Simulation summary

Pd₄Te₃Cl₄ [No. 2] by HSE06+D3 → magnetic moment 0.0 μB per atom
Ni₅(TeO₃)₄Cl₂ [No. 15] by r²SCAN+U+rVV10 → magnetic moment 0.0 μB per atom
TlAg₁₇In₉Al₉O₃₆ [No. 156] by r²SCANh → magnetic moment 0.0 μB per atom
Ca₃Cu₁₂FeSn₁₆O₄₈ [No. 8] by HSE06 (remark: the magnetic order is undecided) → magnetic moment 0.1 μB per atom
half-Heusler HfIrSb by r2SCAN → magnetic moment 0.0 μB per atom
Ag₁₈In₈GaAl₉O₃₆ [No. 164] by r²SCANh → magnetic moment 0.0 μB per atom
Cu₁₆Cd₈TiSn₇Te₃₂ [No. 121] by r2SCAN → magnetic moment 0.0 μB per atom
Zn2OSe [I-42d] by r2SCAN → magnetic moment 0.0 μB per atom